* Mg1 P1 Sr3 (Pm-3m, no. 221): optB88-vdW density of states N(E) averaged over approximately EF ± 0.4 eV 0.810 states/eV per atom
* Al1 Au1 Nb1 (P-6m2, no. 187), Au_Nb[0] center, 36-atom simulation cell: DFT (r2SCAN) density of states N(E) averaged over approximately EF ± 0.4 eV 0.535 states/eV per atom